Simulation summary

crystal & symmetry & theory & ρ [g/cm³] & ΔE vs. competing phases [meV per atom] & cohesive energy [eV/atom] \\
\hline
caesium metaarsenite & Pbcm & r2SCAN+rVV10 & 4.64 & -10 & 4.06 \\